DFT results

Compound	Space group	Case	observed	Theory	Remark	Result
15R-ZnS	R3m	-	ZnS (phase not stated): cohesive energy = 3.18 eV per atom (heats of formation), density = 4.088 g/cm³ (single crystal, 300 K)	r²SCAN	-	energy above hull 0.0 meV/atom; cohesive energy 3.19 eV/atom; density 4.13 g/cm³
manganese tantalum sulfide (MnTa₄S₈)	#194	(101̄1) surface, a half-occupied layer of S termination above 2 S and 4 Ta	-	r²SCAN	-	work function 5.0 eV
m-lanthanum niobate (110) surface	-	La termination above O	-	r²SCAN	-	tensile surface stress averaged over directions 1.2 N/m
lithium tantalum oxide (LiTaO₂)	#194	(0001) surface, a half-occupied layer of Li termination above O	-	r²SCAN	The ionisation energy lies outside the usual range, so it may be wrong	empty surface states below conduction bottom 1.77 eV; tensile surface stress averaged over directions -1.1 N/m
NdPS	#62	fluorine on the sulfur site (F_{S}), crystallographic site 4c, frac. coords. [0.01, 0.25, 0.32]	-	r2SCAN with HSE06 band edges	4f levels left out	transition level above valence band (+1/0) 0.75 eV; transition level below conduction band (+1/0) 0.02 eV
Ba₂CaSeO₆ (110) surface	#225	2 O termination above Ba₂CaSeO₂, from the bulk band edges	-	r²SCAN	-	electron affinity 2.8 eV
nickel iridium oxide (NiIrO₄)	#65	(110) surface, Ni termination above O	-	r²SCAN	-	work function 4.0 eV
η-Fe₅Si₃ (101̄0) surface	-	Si termination above Fe	-	r²SCAN	-	moment within spheres of topmost atoms (Fe) 2.42 μB